[B3LYP] POCl3 (space group Pmn21), P = 1.5 GPa: absorption edge at α = 10 μm⁻¹ = 7.519 eV, 589 nm reflectivity = 6.198 %, real part of the complex refractive index at 589 nm = 1.663, imaginary part of the refractive index at 589 nm = 0.000, real part of the complex refractive index at 193 nm = 1.912, imaginary part of the refractive index at 193 nm = 0.000
[PBEsol] MgHgGe2P4 (space group I-4): absorption edge at α = 10 μm⁻¹ = 1.785 eV, 589 nm reflectivity = 45.23 %, real part of the complex refractive index at 589 nm = 4.541, imaginary part of the refractive index at 589 nm = 1.568, real part of the complex refractive index at 193 nm = 1.441, imaginary part of the refractive index at 193 nm = 2.385
[HSE06+D3] Sc2S3 (space group R-3m): absorption edge at α = 10 μm⁻¹ = 3.501 eV, 589 nm reflectivity = 19.71 %, real part of the complex refractive index at 589 nm = 2.596, imaginary part of the refractive index at 589 nm = 0.000, real part of the complex refractive index at 193 nm = 1.996, imaginary part of the refractive index at 193 nm = 1.609
[r2SCAN] Al3InN4 (space group Pm-3m): absorption edge at α = 10 μm⁻¹ = 4.988 eV, 589 nm reflectivity = 16.51 %, real part of the complex refractive index at 589 nm = 2.369, imaginary part of the refractive index at 589 nm = 0.000, real part of the complex refractive index at 193 nm = 3.215, imaginary part of the refractive index at 193 nm = 0.525